Calculated properties

Within r2SCAN+D3(BJ)-ATM, SrBa$_{2}$NSb (P4/mmm, tetragonal) is found to have a volume of 31 Å³/atom. the Hf$_{2}$B$_{3}$(100) surface (Cmcm, orthorhombic) (3.4 Å film) was studied in HSEsol, where its work function equals 4.2 eV.